amorphous InGaZnO4 of low density (5.53 g/cm³), Zn atom (bonded to 4 O; 3.54 Å from the defect) at interstitial H (charge -1; as H on metal; nearest metals Zn at 1.7 Å, In at 1.9 Å, Zn at 3.0 Å, Ga at 3.3 Å and Ga at 3.5 Å)
functional: r²SCAN
remark: such values missed their lab check; a learned potential made the glass; usually not the lowest form at this charge
⁶⁷Zn C_Q: 44.1 MHz
electric-field-gradient (EFG) asymmetry η: 0.50